Simulation summary

crystal  symmetry  case  method  highest power factor over relaxation time (300 K) [×10¹⁰ W/(m K² s)]  highest power factor over relaxation time (600 K) [×10¹⁰ W/(m K² s)]  highest power factor over relaxation time (900 K) [×10¹⁰ W/(m K² s)]
epsilon-silver vanadium oxide  C2/m  electrons  HSE06 + SOC  10  17  21